Simulation summary

Mg3Ir2Ag, film with its surfaces parallel to the (110) planes, about 11 Å thick (on the ordered crystal's own axes), with Au for the outermost Ag / r2SCAN / density of states within about 0.2 eV of the Fermi energy: 0.383 states/eV per atom
In3S4 (space group I41/amd) / HSE06 / density of states within about 0.4 eV of the Fermi energy: 0.303 states/eV per atom
ordered Hf0.5Ti0.5Ge2 (space group C2/m), (110) surface plane, 5.9 Å film / r2SCAN (remark: doubtful: it includes the strain energy of another functional's geometry) / surface energy γ: 1.08 J m⁻²
SrFeN2, film with its surfaces parallel to the (110) planes, about 9 Å thick (on the ordered crystal's own axes), with P for the outermost N / HSE06 / theoretical bandgap energy: 0.00 eV
Zr6PdTe2 (space group P31m), neutral Zr vacancy (12-fold site), 27-atom cell / r2SCAN / density of states within about 0.4 eV of the Fermi energy: 0.723 states/eV per atom
Hf6TeS (space group I222) / SevenNet-l3i5 (machine-learned potential) / average volume per atom: 20.7 Å^3/atom
RhPoAt (space group C2/m), sheet, 1 layer / r2SCAN+D3(BJ)-ATM+SOC (remark: doubtful: it includes the strain energy of another functional's geometry) / formation energy from the elements: -0.03 eV/atom
SmRu2Si2 (space group I4/mmm), (100) surface plane, 4.2 Å film / LDA (remark: doubtful: it includes the strain energy of another functional's geometry) / surface energy γ: 2.29 J m⁻²